First-principles data

Q: What does BEEF-vdW give for a neutral Nb vacancy (VNb) in tetragonal Al$_5$NbNi$_4$ [P4/mmm] (relative to the pure elements, supercell of 40 atoms) (remark: doubtful: it includes the strain energy of another functional's geometry)?
A: The ΔE$_f$ is 1.6 eV.

Task: estimate the HSE06 result for a neutral Te vacancy (VTe) in tetragonal GaSc$_5$Te$_4$ [I4/m] (relative to the pure elements, supercell of 30 atoms) (remark: doubtful: it includes the strain energy of another functional's geometry).
Answer: ΔE$_f$ 3.9 eV

Q: What does PET-OMat-S (machine-learned potential) give for a neutral Rh-on-Nb antisite (RhNb) in cubic Co$_4$NbRh [F-43m] (relative to the pure elements, supercell of 24 atoms)?
A: The ΔE$_f$ is 1.2 eV.

Q: What does TM give for a neutral In vacancy (VIn) (site 1 of 4) in monoclinic ordered InTe$_{0.25}$S$_{0.75}$ [Pm] (relative to the pure elements, supercell of 32 atoms) (remark: doubtful: it includes the strain energy of another functional's geometry)?
A: The ΔE$_f$ is 3.1 eV.

Task: estimate the r²SCAN+rVV10 result for a neutral S vacancy (VS) (site 3 of 4) in trigonal S$_4$Se$_6$Sn$_4$Zr [P3m1] (relative to the pure elements, supercell of 45 atoms).
Answer: ΔE$_f$ 1.8 eV

Q: What does r²SCAN+D3(BJ)-ATM+SOC give for a neutral H interstitial in HfZrTi3N5 [R3m] (40-atom cell, from the pure elements) (remark: doubtful: it includes the strain energy of another functional's geometry)?
A: The ΔE$_f$ is 1.6 eV.

Task: estimate the PET-MAD-S 1.6 (machine-learned potential) result for a neutral B interstitial (B$_{i}$) in rhombohedral Ga$_3$GePd$_4$ [R3] (relative to the pure elements, supercell of 32 atoms).
Answer: ΔE$_f$ 2.4 eV

Q: What does SG4 give for a neutral Pb vacancy (VPb) in trigonal Ba$_3$O$_9$Pb$_2$Sc [P-3m1] (relative to the pure elements, supercell of 30 atoms) (remark: doubtful: the cell, or its vacuum, may be too small for this result)?
A: The ΔE$_f$ is 8.6 eV.

Q: What does PBEsol give for a neutral O interstitial (O$_{i}$) in hexagonal Ba$_2$CuP$_2$Pd [P-6m2] (relative to the pure elements, supercell of 24 atoms)?
A: The ΔE$_f$ is -3.1 eV.

Task: estimate the PBEsol result for a neutral H interstitial (H$_{i}$) in tetragonal Si$_{13}$Sn [I-4m2] (supercell of 28 atoms, under tin-rich conditions).
Answer: ΔE$_f$ 1.2 eV

Task: estimate the PBEsol result for a neutral Se-on-Hg antisite (SeHg) (next to 4 Te) in rhombohedral ordered HgSe$_{0.5}$Te$_{0.5}$ [R3m] (relative to the pure elements, supercell of 32 atoms).
Answer: ΔE$_f$ 1.4 eV

Task: estimate the r²SCAN+SOC result for a neutral Pd vacancy (site 3 of 5) in HfPd14Al [P4/mmm] (32-atom cell, from the pure elements).
Answer: ΔE$_f$ 1.6 eV

Task: estimate the r²SCAN+SOC result for a neutral Rh vacancy (VRh) in orthorhombic Al$_4$Cu$_2$NiRh [Amm2] (relative to the pure elements, supercell of 32 atoms) (remark: doubtful: it includes the strain energy of another functional's geometry).
Answer: ΔE$_f$ 2.1 eV

Q: What does PBEsol give for a neutral native Sr interstitial (Sr$_{i}$) in orthorhombic P$_6$Pd$_5$PtSr$_4$ [Immm] (relative to the pure elements, supercell of 32 atoms)?
A: The ΔE$_f$ is 3.5 eV.

Q: What does r2SCAN give for a neutral N monovacancy (VN) (next to 1 Ga and 3 In) in In₄GaAlN₆ [P3] (36-site supercell, all Δμ = 0 relative to the elemental phases)?
A: The ΔE$_f$ is 1.9 eV.

Task: estimate the OFR2 result for a neutral Nb-on-Ti antisite (site 2 of 2) in Ti2HfNb2C5 [R3m] (40-atom cell, from the pure elements) (remark: doubtful: it includes the strain energy of another functional's geometry).
Answer: ΔE$_f$ 0.5 eV

Task: estimate the r2SCAN result for a neutral Al vacancy (site 6 of 9) in PtNiAl3 [P3m1] (45-atom cell, from the pure elements).
Answer: ΔE$_f$ 2.9 eV

Q: What does r²SCAN+D3(BJ) give for a neutral In vacancy (VIn) (site 6 of 6) in triclinic As$_3$In$_6$P$_2$Sb [P1] (relative to the pure elements, supercell of 24 atoms)?
A: The ΔE$_f$ is 3.7 eV.

Task: estimate the HSE06 result for a neutral native Au interstitial (Au$_{i}$) in tetragonal AuCu$_2$GaTe$_4$ [I-42m] (relative to the pure elements, supercell of 32 atoms) (remark: doubtful: it includes the strain energy of another functional's geometry).
Answer: ΔE$_f$ 0.0 eV

Q: What does PBEsol give for a neutral Te-on-Sb antisite (TeSb) (site 2 of 2) in orthorhombic Al$_5$Sb$_3$Te$_3$ [Pmm2] (relative to the pure elements, supercell of 44 atoms) (remark: doubtful)?
A: The ΔE$_f$ is 0.5 eV.

Q: What does AM05 give for a neutral Zr vacancy (VZr) in orthorhombic HfN$_5$Ti$_2$Zr$_2$ [Immm] (relative to the pure elements, supercell of 50 atoms) (remark: doubtful: it includes the strain energy of another functional's geometry)?
A: The ΔE$_f$ is 3.6 eV.

Task: estimate the r²SCAN+rVV10 result for a neutral Ga vacancy (5-fold site) in Y4FeGa12 [Im-3m] (34-atom cell, from the pure elements) (remark: doubtful: it includes the strain energy of another functional's geometry).
Answer: ΔE$_f$ 1.6 eV

Task: estimate the r²SCAN+rVV10 result for a neutral Al-on-P antisite (AlP) (next to 1 Al and 3 In) in monoclinic AlAs$_3$In$_4$P$_2$ [Cm] (relative to the pure elements, supercell of 30 atoms) (remark: doubtful: it includes the strain energy of another functional's geometry).
Answer: ΔE$_f$ 3.2 eV

Task: estimate the PBEsol result for a neutral Sr vacancy (VSr) (14-fold site) in hexagonal Ga$_5$InSr$_5$ [P-6m2] (relative to the pure elements, supercell of 33 atoms).
Answer: ΔE$_f$ 1.2 eV

Q: What does HSE06 give for a neutral Al vacancy (VAl) in trigonal Al$_3$AuCuNiZr$_3$ [P3] (relative to the pure elements, supercell of 27 atoms) (remark: doubtful: it includes the strain energy of another functional's geometry)?
A: The ΔE$_f$ is 3.3 eV.

Task: estimate the HSE06 result for a neutral Cd vacancy (site 2 of 3) in Cd3Hg3S5Se [P1] (36-atom cell, from the pure elements) (remark: doubtful: it includes the strain energy of another functional's geometry).
Answer: ΔE$_f$ 4.4 eV

Task: estimate the HSE06 result for a neutral O vacancy (VO) in trigonal CoO$_6$PbRu [P312] (relative to the pure elements, supercell of 27 atoms) (remark: doubtful: it includes the strain energy of another functional's geometry).
Answer: ΔE$_f$ 0.6 eV

Q: What does r2SCAN give for a neutral Si-on-Ti antisite (SiTi) (11-fold site) in orthorhombic Ge$_2$SiTi$_5$ [Fmmm] (relative to the pure elements, supercell of 32 atoms)?
A: The ΔE$_f$ is 1.5 eV.

Task: estimate the PBEsol result for the neutral N self-interstitial (Nᵢ) in Mn₆CN₂ [P-31m] (27-site supercell, all Δμ = 0 relative to the elemental phases).
Answer: ΔE$_f$ 0.3 eV

Q: What does r2SCAN give for a neutral Zn-on-Y antisite (ZnY) in hexagonal Ni$_2$YZn$_3$ [P6/mmm] (relative to the pure elements, supercell of 36 atoms)?
A: The ΔE$_f$ is 2.6 eV.

Task: estimate the PET-OMat-S (machine-learned potential) result for a neutral Ag-on-Au antisite (AgAu) in orthorhombic Ag$_7$Au$_2$InSn$_2$ [Amm2] (relative to the pure elements, supercell of 36 atoms).
Answer: ΔE$_f$ 0.1 eV

Task: estimate the MS-B86bl result for a neutral Li interstitial (Li$_{i}$) in orthorhombic ordered InAs$_{0.75}$Sb$_{0.25}$ [Pmm2] (relative to the pure elements, supercell of 32 atoms) (remark: doubtful: it includes the strain energy of another functional's geometry).
Answer: ΔE$_f$ -0.5 eV